Within r2SCAN, diffusion of the Mo vacancy along the coincidence interface of tetragonal MoSi2(110) with Ti-terminated TiN(111) (matched at 4:9 surface cells, rotated by 0.1°, TiN strained by 0.9% and 0.6%) (remark: this method missed its lab check; an idealized interface) is found to have a point-defect segregation energy from bulk MoSi2 (negative if exothermic) of -1.99 eV.

a bilayer of PtSSe (S-Pt-Se from the bottom) in AbC BcA stacking (sites lettered from the bottom, anions in capitals) was studied in LDA (remark: not checked against measurements), where its energy of the valence band top measured from the vacuum level above equals -5.123 eV and its E_CBM w.r.t. the vacuum above the top surface equals -4.383 eV.